First-principles data

| crystal | space group | system | method | remark | result |
|---|---|---|---|---|---|
| RbLi2As | R-3m | - | vdW-DF2 | - | lowest optical phonon frequency at Γ (imaginary shown as negative) 41.07 cm-1 |
| Au1 Sn1 | P$\bar{6}$m2 | in the unit cell of AuAl | N12 | - | lowest optical phonon frequency at Γ (imaginary shown as negative) 176.5 cm-1 |
| Ge5 Mg1 | P$\bar{6}$2m | - | SevenNet-0 (machine-learned potential) | - | lowest optical phonon frequency at Γ (imaginary shown as negative) -54.38 cm-1 |
| Sn1 V2 | I4/mmm | - | PBEsol | - | lowest optical phonon frequency at Γ (imaginary shown as negative) 180.2 cm-1 |
| Cd1 P4 S1 Sc4 | R3m | - | PBEsol | - | lowest optical phonon frequency at Γ (imaginary shown as negative) 25.46 cm-1; average high-frequency dielectric constant 8.053; zero-frequency electronic refractive index (directional average) 2.838 |
| Co2 P2 Rb1 | I4/mmm | in the unit cell of CsCo$_{2}$P$_{2}$ | PBEsol | - | lowest optical phonon frequency at Γ (imaginary shown as negative) 71.86 cm-1 |
| RhMn | R-3m | - | PET-OMat-S (machine-learned potential) | not the ground state | lowest optical phonon frequency at Γ (imaginary shown as negative) -82.96 cm-1 |
| Rb2MgCdF6 | Fm-3m | +1.5% biaxial strain in the (001) plane | r2SCAN | - | lowest optical phonon frequency at Γ (imaginary shown as negative) 80.91 cm-1; average high-frequency dielectric constant 2.205; zero-frequency electronic refractive index (directional average) 1.485; birefringence (n$_{e}$ − n$_{o}$) -0.002 |
| K2 La1 O4 Y1 | P2/m | - | SevenNet-0 (machine-learned potential) | - | lowest optical phonon frequency at Γ (imaginary shown as negative) 84.93 cm-1 |
| Cu2 S4 Sn1 Zn1 | I$\bar{4}$ | - | HSE06 | - | lowest optical phonon frequency at Γ (imaginary shown as negative) 75.07 cm-1 |
| La1 Na1 O1 Se1 | P4/nmm | - | optB88-vdW | - | lowest optical phonon frequency at Γ (imaginary shown as negative) 71.65 cm-1 |
| As2 Ga4 N1 Sb1 | I$\bar{4}$2m | under an applied pressure of 0.5 GPa | PET-OMAD-S+D3(BJ) (machine-learned potential) | - | lowest optical phonon frequency at Γ (imaginary shown as negative) 68.79 cm-1 |
| Ag1 Ca1 Mg1 Si2 | I$\bar{4}$m2 | in the unit cell of CaAgZnSi$_{2}$ | PBEsol | - | lowest optical phonon frequency at Γ (imaginary shown as negative) 122.5 cm-1 |
| Au1 Li1 Pt4 Zn6 | I4/mmm | - | MACE-MPA-0 (machine-learned potential) | - | lowest optical phonon frequency at Γ (imaginary shown as negative) 52.39 cm-1 |
| SrIrZn2 | R3m | -4.5% biaxial strain in the (0001) plane, other dimensions held | HSE06 | - | lowest optical phonon frequency at Γ (imaginary shown as negative) 53.72 cm-1 |
| S3 Se3 Sn2 Ti1 | R3 | - | rVV10 | - | lowest optical phonon frequency at Γ (imaginary shown as negative) 52.09 cm-1 |
| As1 B2 N1 | P$\bar{4}$m2 | +1.5% biaxial strain parallel to (001) | SG4 | - | lowest optical phonon frequency at Γ (imaginary shown as negative) 296.4 cm-1 |
| MgP4 | P21/c | at 2.5 GPa | PBEsol | - | lowest optical phonon frequency at Γ (imaginary shown as negative) 122.3 cm-1; directionally averaged lattice thermal conductivity κ$_{L}$ at 300 K 9.207 W m⁻¹ K⁻¹; average lattice thermal conductivity of the isotopically pure crystal at 300 K 9.296 W m⁻¹ K⁻¹ |
| Cu2 Ni1 Sn1 | Amm2 | - | PBEsol | - | lowest optical phonon frequency at Γ (imaginary shown as negative) 89.03 cm-1; electron-phonon coupling strength λ 0.269; 300 K electron mean free path 10.19 nm |
| Y3Ru2In | P4/mmm | -2% biaxial strain in the (110) plane | SevenNet-l3i5 (machine-learned potential) | - | lowest optical phonon frequency at Γ (imaginary shown as negative) 44.77 cm-1 |
| Cu5 Pd1 | R32 | - | EAM (force field) | - | lowest optical phonon frequency at Γ (imaginary shown as negative) 73.54 cm-1 |
| Pt2 S2 Se1 Te1 | Pm | - | r2SCAN+D3(BJ) | - | lowest optical phonon frequency at Γ (imaginary shown as negative) 98.28 cm-1 |
| F3 O3 Rb3 Te1 | R3 | - | SevenNet-l3i5 (machine-learned potential) | - | lowest optical phonon frequency at Γ (imaginary shown as negative) 40.30 cm-1 |
| Cd1 Hg1 Se3 Zn1 | Cc | -1% axial strain in the [010] direction | Stillinger-Weber (force field) | - | lowest optical phonon frequency at Γ (imaginary shown as negative) 60.84 cm-1 |